## LuPtAl [Pnma, no. 62]
HSE03 results
mean density of states in a window of roughly ±0.4 eV centred on E_F: 0.375 states/eV per atom

## FeAl2B2 [P4/mbm, no. 127]
DFT-HSE06 results
mean density of states in a window of roughly ±0.4 eV centred on E_F: 0.230 states/eV per atom
degree of spin polarisation around E_F: -40.34 %
maximum spin magnetic moment on a single atom: 1.597 Bohr magnetons

## Ca2Ir4ZnGa3 [P-4m2, no. 115], Al on the Ga site (Al_Ga) (5-fold site), 6.67% Al-doped
DFT-r2SCAN results
mean density of states in a window of roughly ±0.4 eV centred on E_F: 0.370 states/eV per atom

## Ti2RuAl3 [P63/mmc, no. 194]
DFT-HSE06 results
mean density of states in a window of roughly ±0.4 eV centred on E_F: 0.577 states/eV per atom